r2SCAN+rVV10 gives a-AlSnInOx (Al:Sn:In = 38:35:27) (remark: a learned potential made the glass; this method failed its lab check; its conductivities tend to be low) an Allen-Feldman thermal conductivity at 100 K of 0.402 W/(m·K), an Allen-Feldman thermal conductivity at 150 K of 0.560 W/(m·K), an Allen-Feldman thermal conductivity at 200 K of 0.677 W/(m·K), an Allen-Feldman thermal conductivity at 250 K of 0.761 W/(m·K), an Allen-Feldman thermal conductivity at 400 K of 0.898 W/(m·K) and an Allen-Feldman thermal conductivity at 500 K of 0.940 W/(m·K). r2SCAN+rVV10 predicts that a-Si0.611C0.084N0.305:H (5 at.% H, 2.353 g/cm3) (remark: a learned potential made the glass; this method failed its lab check; its conductivities tend to be low) has an Allen-Feldman thermal conductivity at 100 K of 0.375 W/(m·K), an Allen-Feldman thermal conductivity at 150 K of 0.548 W/(m·K), an Allen-Feldman thermal conductivity at 200 K of 0.663 W/(m·K), an Allen-Feldman thermal conductivity at 250 K of 0.740 W/(m·K), an Allen-Feldman thermal conductivity at 400 K of 0.860 W/(m·K) and an Allen-Feldman thermal conductivity at 500 K of 0.897 W/(m·K). r2SCAN+rVV10 predicts that a-Si–Te–S (11 at.% Si, 57 at.% Te and 32 at.% S) (remark: a learned potential made the glass; the alloy has partly unmixed; this method failed its lab check; its conductivities tend to be low) has an Allen-Feldman thermal conductivity at 600 K of 0.146 W/(m·K). r2SCAN+rVV10 gives amorphous C38Si37H25 at 1.793 g/cm³ (remark: a learned potential made the glass; this method failed its lab check; its conductivities tend to be low) an Allen-Feldman thermal conductivity at 100 K of 0.291 W/(m·K), an Allen-Feldman thermal conductivity at 150 K of 0.428 W/(m·K), an Allen-Feldman thermal conductivity at 200 K of 0.528 W/(m·K), an Allen-Feldman thermal conductivity at 250 K of 0.600 W/(m·K), an Allen-Feldman thermal conductivity at 400 K of 0.721 W/(m·K) and an Allen-Feldman thermal conductivity at 500 K of 0.761 W/(m·K). r2SCAN+rVV10 gives a-Ge–As–Te (30 at.% Ge, 34 at.% As and 36 at.% Te) (remark: a learned potential made the glass; this method failed its lab check; its conductivities tend to be low) an Allen-Feldman thermal conductivity at 600 K of 0.153 W/(m·K). r2SCAN+rVV10 predicts that a-SiGeSrOx (Si:Ge:Sr = 51:25:24) (remark: a learned potential made the glass; this method failed its lab check; its conductivities tend to be low) has an Allen-Feldman thermal conductivity at 600 K of 0.719 W/(m·K). r2SCAN+rVV10 gives a-AlSiBOx (Al:Si:B = 61:25:14) (remark: a learned potential made the glass; this method failed its lab check; its conductivities tend to be low) an Allen-Feldman thermal conductivity at 100 K of 0.461 W/(m·K), an Allen-Feldman thermal conductivity at 150 K of 0.688 W/(m·K), an Allen-Feldman thermal conductivity at 200 K of 0.855 W/(m·K), an Allen-Feldman thermal conductivity at 250 K of 0.978 W/(m·K), an Allen-Feldman thermal conductivity at 400 K of 1.19 W/(m·K) and an Allen-Feldman thermal conductivity at 500 K of 1.26 W/(m·K). r2SCAN+rVV10 gives a-B:H (27 at.% H, 2.136 g/cm3) (remark: a learned potential made the glass; the glass is under strong stress; the alloy has partly unmixed; this method failed its lab check; its conductivities tend to be low) an Allen-Feldman thermal conductivity at 600 K of 1.51 W/(m·K). r2SCAN+rVV10 predicts that a-Si3N2H5 (1.970 g/cm3) (remark: a learned potential made the glass; this method failed its lab check; its conductivities tend to be low) has an Allen-Feldman thermal conductivity at 600 K of 0.757 W/(m·K). r2SCAN+rVV10 predicts that a-B0.59C0.289N0.12:H (17 at.% H, 2.634 g/cm3) (remark: a learned potential made the glass; the glass is under strong stress; this method failed its lab check; its conductivities tend to be low) has an Allen-Feldman thermal conductivity at 100 K of 0.463 W/(m·K), an Allen-Feldman thermal conductivity at 150 K of 0.849 W/(m·K), an Allen-Feldman thermal conductivity at 200 K of 1.21 W/(m·K), an Allen-Feldman thermal conductivity at 250 K of 1.52 W/(m·K), an Allen-Feldman thermal conductivity at 400 K of 2.13 W/(m·K) and an Allen-Feldman thermal conductivity at 500 K of 2.35 W/(m·K). r2SCAN+rVV10 predicts that a-Zr-Y-O-N (cation ratio Zr:Y = 88:12, N/(N+O) = 0.23) (remark: a learned potential made the glass; this method failed its lab check; its conductivities tend to be low) has an Allen-Feldman thermal conductivity at 100 K of 0.495 W/(m·K), an Allen-Feldman thermal conductivity at 150 K of 0.698 W/(m·K), an Allen-Feldman thermal conductivity at 200 K of 0.839 W/(m·K), an Allen-Feldman thermal conductivity at 250 K of 0.937 W/(m·K), an Allen-Feldman thermal conductivity at 400 K of 1.09 W/(m·K) and an Allen-Feldman thermal conductivity at 500 K of 1.13 W/(m·K). r2SCAN+rVV10 predicts that a-ZnWGeOx (Zn:W:Ge = 67:20:13) (remark: a learned potential made the glass; this method failed its lab check; its conductivities tend to be low) has an Allen-Feldman thermal conductivity at 600 K of 0.689 W/(m·K). r2SCAN+rVV10 predicts that amorphous Sn53In35Zn12 oxide (remark: a learned potential made the glass; this method failed its lab check; its conductivities tend to be low) has an Allen-Feldman thermal conductivity at 600 K of 0.929 W/(m·K). r2SCAN+rVV10 predicts that a-Hf-Al-La-Si-O-N (cation ratio Hf:Al:La:Si = 46:44:5:5, N/(N+O) = 0.05) (remark: a learned potential made the glass; this method failed its lab check; its conductivities tend to be low) has an Allen-Feldman thermal conductivity at 100 K of 0.369 W/(m·K), an Allen-Feldman thermal conductivity at 150 K of 0.537 W/(m·K), an Allen-Feldman thermal conductivity at 200 K of 0.672 W/(m·K), an Allen-Feldman thermal conductivity at 250 K of 0.773 W/(m·K), an Allen-Feldman thermal conductivity at 400 K of 0.944 W/(m·K) and an Allen-Feldman thermal conductivity at 500 K of 0.999 W/(m·K). r2SCAN+rVV10 gives a-In–Ge–Te (15 at.% In, 27 at.% Ge and 58 at.% Te) (remark: a learned potential made the glass; this method failed its lab check; its conductivities tend to be low) an Allen-Feldman thermal conductivity at 100 K of 0.136 W/(m·K), an Allen-Feldman thermal conductivity at 150 K of 0.142 W/(m·K), an Allen-Feldman thermal conductivity at 200 K of 0.144 W/(m·K), an Allen-Feldman thermal conductivity at 250 K of 0.145 W/(m·K), an Allen-Feldman thermal conductivity at 400 K of 0.147 W/(m·K) and an Allen-Feldman thermal conductivity at 500 K of 0.147 W/(m·K). r2SCAN+rVV10 predicts that amorphous silicon tellurium oxide (Si/(Si+Te) = 0.3) (remark: a learned potential made the glass; this method failed its lab check; its conductivities tend to be low) has an Allen-Feldman thermal conductivity at 100 K of 0.312 W/(m·K), an Allen-Feldman thermal conductivity at 150 K of 0.401 W/(m·K), an Allen-Feldman thermal conductivity at 200 K of 0.460 W/(m·K), an Allen-Feldman thermal conductivity at 250 K of 0.503 W/(m·K), an Allen-Feldman thermal conductivity at 400 K of 0.575 W/(m·K) and an Allen-Feldman thermal conductivity at 500 K of 0.599 W/(m·K).